1. Nb4TeS7 (P3m1): vdW-DF3-opt2 (remark: doubtful: it includes the strain energy of another functional's geometry) ΔH_mix relative to NbTe2 (P-3m1) and NbS2 (P-3m1) 6.853 meV per atom